{"compound": "h-La2O3(0001), bare", "system": "etch step CH2F2(g) → CH2F (on 1 La and 1 O) + F (on 3 La), with the surface's La-O formed (CH2F2 breaking its C-F bond), cell area 1.20 nm²", "method": "r2SCAN+rVV10", "μ_⊥(products adsorbed) − μ_⊥(initial surface) per cell, positive toward the vacuum [e Å]": 0.01}
{"compound": "monoclinic hafnium(IV) oxide", "system": "(Ti_Hf + S_O) complex, minimum-energy configuration at every charge state", "method": "HSE06 hybrid DFT", "remark": "the supercell may bias an open shell's anisotropy; not checked against measurements", "dE_f/dε_∥ ((001) biaxial strain, tension positive, charge state -2, E_F = E_VBM) [meV/%]": -337, "∂E_form/∂ε for [100] uniaxial loading with free lateral relaxation, tensile strain positive, charge -2, Fermi energy at the VBM [meV/%]": -95}
{"compound": "In-Ga-O in the amorphous phase (In:Ga at. ratio 2:1)", "system": "Ga atom (bonded to 5 O; 3.04 Å from the defect) at interstitial H (charge -1; as H on metal; nearest metals Ga at 1.7 Å, In at 1.9 Å, Ga at 3.0 Å, In at 3.2 Å and In at 3.4 Å)", "method": "LAK on r2SCAN geometries", "remark": "such values missed their lab check; a learned potential made the glass; the structure isn't a minimum in HSE06; usually not the lowest form at this charge", "⁷¹Ga NMR quadrupolar coupling parameter C_Q [MHz]": -21.9}
{"compound": "reaction Ru(acac)3(g) + 4 Al(CH3CH(CH2)CH3)3(g) → RuAl(s) + 3 Al(CH3CH(CH2)CH3)2(acac)(g) + 6 CH3C(CH2)CH3(g) + 3 H2(g)", "system": "acac: acetylacetonate", "method": "rev-vdW-DF2", "remark": "this method missed its lab check, putting depositions too far uphill", "reaction energy without zero-point or thermal corrections [eV]": -4.15, "thermodynamic driving force as ΔG of reaction at 200 °C, each gas at 1 bar [eV]": -9.73, "thermodynamic driving force as ΔG of reaction at 300 °C, each gas at 1 bar [eV]": -10.72, "thermodynamic driving force as ΔG of reaction at 400 °C, each gas at 1 bar [eV]": -11.71}
{"compound": "R3m InGaZnO4 with 11.1% of the In atoms replaced by Te (1.4×10²¹ cm⁻³)", "system": "crystalline, separate Ga and Zn layers, periodic dopants (q = 0, site sym. m), undoped r2SCAN cell, w/o SOC", "method": "TASK on r2SCAN geometries", "remark": "not checked against measurements; another form is close in energy, and other methods may prefer it", "doping-induced valence band edge shift (aligned at the host cores) [eV]": 0.034, "remaining spectral weight at the top of the valence band [%]": 99, "proportion of the VBM wavefunction residing on Te [%]": 0.0, "doping-induced conduction band edge shift (aligned at the host cores) [eV]": 0.193, "spectral weight P_Km(k) of the conduction band edge state [%]": 80, "Te character at the bottom of the conduction band [%]": 5.9}
{"compound": "clean (111) surface of iridium", "system": "C atom (bonded to 3 H and N; one of 4 alike) of intact adsorbed Hf(NEtMe)4, at a coverage of 0.63/nm²", "method": "r2SCAN ΔSCF on r2SCAN+rVV10 geometries", "remark": "its lab check passed, but had no case like this", "C 1s core-level binding energy (CLBE, Fermi-level reference, aligned to one measured peak) [eV]": 284.53}
{"compound": "Ga-Zn-O in the amorphous phase (Ga:Zn at. ratio 5:1)", "system": "Zn atom (with a share of the trapped electrons; neighbours O at 2.00, 2.08 and 2.18 Å; nearest metal Ga at 2.51 Å; 2.6 Å from the defect) at interstitial H (charge -1; as a hydroxyl; nearest metals Ga at 2.4 Å, Ga at 2.6 Å, Zn at 2.6 Å, Ga at 2.7 Å and Zn at 2.9 Å)", "method": "r2SCAN meta-GGA", "remark": "such values missed their lab check; a learned potential made the glass; metals trap two of the electrons; includes a lasting rearrangement of the glass", "⁶⁷Zn NMR quadrupolar coupling parameter C_Q [MHz]": -22.4, "η_Q": 0.79}
{"compound": "bare InP(110)", "system": "band of the symmetric N-C stretch of CH3 bonded to N (one mode per cell) at the reacting site after the step SiMe3(NMe2) → SiMe3* + NMe2*, 1.5 nm² surface cell", "method": "rev-vdW-DF2", "remark": "not checked against measurements; the product may have lower forms", "integrated IR absorption intensity per cell, polarised along the surface normal [km/mol]": 14}
{"compound": "AlEt3 adsorbed on Si0.5Ge0.5(100)-(2×1), with one Cl on each dimer atom", "system": "adsorbed as the whole molecule, 0.82 per square nanometre", "method": "ωB97M-V//r2SCAN+rVV10", "remark": "not checked against measurements; one random arrangement of the alloy; counts from the monomer, though the vapour can be largely dimers; at best metastable, as a reacted form is lower in r2SCAN+rVV10", "adsorption energy, defined as E(adsorbate/surface) − E(surface) − E(free adsorbate) [eV]": -0.66}
{"compound": "gas-phase abstraction Ir(EtCp)(CO)2 + H → Ir(cyclo[C(CHCH3)CHCHCHCH])(CO)2 + H2", "method": "ωB97M-V//ωB97X-D3(BJ)", "remark": "this method missed its lab check on transition metals' reaction enthalpies", "H(products) − H(reactants) at 298 K [kJ/mol]": -58.5, "reaction free energy ΔG at 100 °C and 1 bar [kJ/mol]": -70.3, "reaction free energy ΔG at 200 °C and 1 bar [kJ/mol]": -73.6, "reaction free energy ΔG at 300 °C and 1 bar [kJ/mol]": -77.0, "reaction free energy ΔG at 400 °C and 1 bar [kJ/mol]": -80.4}
{"compound": "silicon (amorphous, hydrogenated, 10 at.% H, cell formula H12Si108)", "system": "reaction Si-H + HCl → Si-Cl + H2 of one molecule with one Si-H bond, search over bonds of this kind, lowest result", "method": "PBE0-D3(BJ) on r2SCAN+rVV10 geometries", "remark": "the same calculation in r2SCAN+rVV10 missed its lab check on reaction energies; a learned potential made the glass; some cells of the glass have a lower form", "reaction energy ΔE (from the isolated molecule and bare glass, byproduct released as gas, negative if favorable) [eV]": -0.90}
{"compound": "amorphous SiO2 bearing 2.1 trimethylsiloxy (OSiMe3) groups and 2.1 OH per nm²", "system": "O atom (in C2HF3O2; bonded to H and C; donating an H bond to O) of reacted CF3COOH (turned into C3H4F3O2 (with CH3 from the slab, on Si)), at a coverage of 0.69/nm²", "method": "r2SCAN ΔSCF on r2SCAN+rVV10 geometries", "remark": "its lab check passed, but had no case like this; one small patch, and a learned potential made the glass; the surface is metastable, as it has a lower form; other products may be lower", "O 1s core-level binding energy (CLBE, from the surface's pre-adsorption vacuum level, aligned to one measured peak) [eV]": 537.94, "ΔE_B(O 1s) relative to the substrate line [eV]": 0.36, "initial-state contribution to the O 1s core-level shift relative to the substrate peak [eV]": -0.08, "O 1s core-level shift from the substrate line (final-state part only) [eV]": 0.44}
{"compound": "Si transport along the (11-24)/[1-100] symmetric tilt grain boundary in hexagonal close-packed Ru", "method": "RPBE", "remark": "the same calculation in r2SCAN missed its lab check", "ΔE_seg (reference: most stable solute site in bulk Ru, negative = segregation favored) [eV]": -1.12}
{"compound": "β-Ga2O3", "space_group": "C2/m", "system": "interstitial Si, charge +4, no free-carrier scattering, 1e20 defects/cm³", "method": "PBEsol (partly with r2SCAN force constants) + T-matrix and Boltzmann transport", "remark": "the same calculation in r2SCAN missed its lab check on dopants that give free carriers; the defect's scattering is probably a little low; the longest shear waves are probably too slow; rough, as a distortion around the defect is nearly unstable", "⟨τ_ph-def⁻¹⟩ at 1 THz (IFC perturbation only) [ns⁻¹]": 430}
{"compound": "wurtzite GaN", "space_group": "P63mc", "system": "Ca on Ga's site next to Fe on Ga's site, charge 0, spin 2, about Cs symmetry, nucleus: Ga with 4 N at 1.94 to 1.96 Å, 3.21 Å from the atom with the most spin, mean of 2 alike", "method": "HSE06 hybrid DFT", "remark": "the isotropic part lacks core polarization", "⁶⁹Ga isotropic hyperfine coupling [MHz]": 9.89, "⁶⁹Ga anisotropic hyperfine parameter b (A∥ = a + 2b) [MHz]": 1.48}
{"compound": "amorphous Al2O3 on bixbyite In2O3(001)", "system": "O atom (bonded to 1 Fe at 2.07 Å and 3 In at 2.16 to 2.20 Å; bonded to the added Fe; 5.1 Å into the bixbyite In2O3 from the interface) at Fe on In's site with added H (charge +1; spin moment 5 μB; 3.8 Å into the bixbyite In2O3 from the interface) in a stack", "method": "r2SCAN ΔSCF on HSE06 geometries", "remark": "atoms' shifts narrowly missed their lab check; one small model of the interface; the mean of any spin-split line", "O 1s binding energy shift with respect to the same atom without the defect [eV]": 0.44}
{"compound": "rutile GeO2", "space_group": "P42/mnm", "system": "Hg on Ge's site, charge 0, spin 1, about D2h symmetry, nucleus: Ge with 6 O at 1.84 to 1.91 Å, 3.49 Å from the atom with the most spin, mean of 4 alike", "method": "PBEsol on HSE06 geometries", "remark": "the isotropic part lacks core polarization", "⁷³Ge isotropic HF parameter a [MHz]": -0.88, "⁷³Ge dipolar hyperfine constant T (A∥ = a_iso + 2T) [MHz]": -0.19}
{"compound": "monoclinic zirconium(IV) oxide", "space_group": "P21/c, #14", "system": "(N_O + La_Zr) complex, minimum-energy configuration at every charge state", "method": "HSE06 hybrid DFT", "remark": "not checked against measurements", "change in defect formation energy at -1.5% volumetric strain under hydrostatic deformation, charge state 0 [meV]": 257, "change in defect formation energy at +1.5% volumetric strain under hydrostatic deformation, charge state 0 [meV]": -295, "ΔE_form (+2% biaxial strain, (001) plane, q = 0) [meV]": -492, "formation energy relative to the unstrained crystal at -1% strain under [100] uniaxial stress, defect charge 0 [meV]": 30, "formation energy relative to the unstrained crystal at +1% strain under [100] uniaxial stress, defect charge 0 [meV]": -47}
{"compound": "lone C atom on free-standing graphene with a 90°-rotated C-C bond (Stone-Wales defect)", "method": "rev-vdW-DF2 on r2SCAN+rVV10 geometries", "remark": "r2SCAN+rVV10 missed the one such barrier measured; bonds of the sheet break open; changing places with one of the sheet's atoms may be far easier; partly strain, at r2SCAN+rVV10's lattice constant", "relative energy ΔE at the permeation TS (vs. free atom) [eV]": -3.36, "saddle-point energy for passage through the sheet, relative to the pristine-sheet adatom [eV]": -2.02}
{"compound": "an α-In2Se3-type monolayer of Al2O3", "system": "uniform polarization reversal at fixed lattice", "method": "DFT-LDA", "remark": "not checked against measurements", "polarization reversal barrier [meV per 5-atom cell]": 54.92}
{"compound": "Co", "space_group": "Fm-3m", "system": "Cu-O pair (Cu on Co's site and interstitial O), 108-site supercell", "method": "PBEsol on rescaled r2SCAN geometries", "remark": "not checked against measurements", "maximum binding energy among the configurations examined (attraction positive) [eV]": 0.066}
{"compound": "amorphous mixed oxide of indium, gallium and zinc in the atomic proportions 2:1:1", "system": "In atom (bonded to 6 O; 3.98 Å from the defect) at interstitial H (charge -1; as a hydroxyl; nearest metals Zn at 2.4 Å, Zn at 2.4 Å, Ga at 2.8 Å, In at 2.9 Å and Ga at 3.0 Å)", "method": "HSE06 on r2SCAN geometries", "remark": "such values missed their lab check, which had only other elements; a learned potential made the glass; it may ionize in a larger cell; metals trap two of the electrons, and in HSE06 such forms are almost never as stable as charge +1", "¹¹⁵In NQCC (C_Q) [MHz]": 250}
{"compound": "4H-SiC", "space_group": "P63mc", "system": "C on Si's site next to Cl on C's site, in its lowest form at each charge", "method": "HSE06 hybrid DFT", "remark": "its two charges lie on unlike sites or axes; not checked against measurements", "charge-state transition level (2+/+) referenced to the VBM [eV]": 1.96, "d(E_T − E_V)/dp, +2/+1 level [meV/GPa]": -4, "d[E_C − ε(+2/+1)]/dP [meV/GPa]": 6}
{"compound": "hexagonal molybdenum monocarbide", "space_group": "P-6m2, #187", "system": "Si diffusion by exchange with a vacancy, Mo-site substitutional–vacancy pair, vacancy also on the Mo site", "method": "PBEsol on r2SCAN geometries", "remark": "the same calculation in r2SCAN missed its lab check", "activation energy of diffusion at a fixed vacancy concentration [eV]": 2.26}
{"compound": "La_Mo in free-standing monolayer 2H-MoTe2", "method": "HSE06 hybrid DFT", "remark": "not checked against measurements", "formation energy when neutral (from double-hcp La and bcc Mo) [eV]": 0.02}
{"compound": "SnS-structured monolayer SiS", "system": "lowest form kept from a search in a 2×2 cell, on the polar form's lattice, space group Pc", "method": "r2SCAN+rVV10", "remark": "not checked against measurements; the gap closes away from the polar form, so it's sensitive to the k-mesh; the gap closes, so it's sensitive to the k-mesh; only roughly relaxed, and may have returned to the polar or another known form", "relative energy E_rel with the polar configuration as reference [meV per 4-atom cell]": -392.00}
{"compound": "orthorhombic MgO2Zn", "space_group": "Pmc21, #26", "system": "B_Mg, ordered phase of the alloy", "method": "r2SCAN with HSE06 band edges", "remark": "a further charge may be stable; this method missed its lab check", "highest stable defect charge state [e]": 1, "lowest charge state that is stable [e]": 0.00}
{"compound": "amorphous In-Zn oxide (In:Zn = 5:1)", "system": "O atom (bonded to 3 In and 1 Zn; 3.00 Å from the defect) at an O vacancy (charge +2; the missing O was bonded to 1 In and 2 Zn; nearest metals Zn at 2.0 Å, Zn at 2.1 Å, In at 2.3 Å, Zn at 3.2 Å and In at 3.6 Å)", "method": "LAK on r2SCAN geometries", "remark": "such values missed their lab check; a learned potential made the glass", "¹⁷O quadrupolar coupling constant C_Q [MHz]": 2.00}
{"compound": "zinc blende GaN with Be on 16.7% of the cation sites and Ge on 16.7% of the cation sites", "system": "stress-free, one quasi-random Ga32Be8Ge8N48 cell", "method": "DFT (PBEsol)", "remark": "not checked against measurements", "a [Å]": 4.404}
{"compound": "unpassivated (110) face of rutile-structured TiO2", "system": "ordered monolayer of the phosphonic acid C11H25O3P (R-PO(OH)2 → RPO3H* + H*, R = undecyl, H* on a surface anion), packing density 5.23 molecules/nm², 2 per supercell", "method": "rev-vdW-DF2", "remark": "this kind of calculation missed its lab check; sensitive to the slab's thickness; not every molecule is bonded to the surface; protons moved, so the layer isn't quite the equation's product", "d_SAM (top uncoated-surface atom to top adsorbate atom, excl. H) [Å]": 15.5}
{"compound": "SrTiO3 in the cubic Pm-3m structure with 6.25% of the Sr atoms replaced by Ce (1.0×10²¹ cm⁻³)", "system": "periodic neutral impurities, r2SCAN lattice of the undoped host, spin-orbit coupling neglected", "method": "LAK on r2SCAN geometries", "remark": "not checked against measurements; forms that distort the whole host were lower", "computed mean energy of the majority-spin Ce f level in the gap (above the valence band edge) [eV]": 1.81, "computed bottom of the majority-spin Ce f level in the gap (above the valence band edge) [eV]": 1.80, "computed top of the majority-spin Ce f level in the gap (above the valence band edge) [eV]": 1.81, "filling of the majority-spin Ce f level in the gap [%]": 100, "share on Ce of the majority-spin Ce f level in the gap [%]": 96}
{"compound": "amorphous mixed oxide of indium, gallium and zinc in the atomic proportions 3:1:1", "system": "In atom (neighbours O at 2.07, 2.14, 2.15, 2.19 and 2.34 Å; nearest metal In at 3.29 Å; 2.66 Å from the defect) at an O vacancy (charge +2; the missing O was bonded to 4 In; nearest metals In at 2.2 Å, In at 2.6 Å, In at 2.7 Å, In at 3.1 Å and In at 3.6 Å)", "method": "r2SCAN ΔSCF", "remark": "not checked against measurements; a learned potential made the glass; without the cell's charged background, about 0.2 eV higher per unit of positive charge", "XPS chemical shift ΔE_b of the In 3d level relative to its mean in the defect-free film [eV]": 0.42}